First-principles data

* Ta0.7P0.3O2.5/GaN stack: DFT (r2SCAN) (remark: a learned potential made the glass) insulator density 5.10 g/cm³, insulator's optical permittivity 3.19
* Be(0001) on MgO(100): r²SCAN+rVV10 shortest distance across 1.57 Å, interface dipole 1.48 eV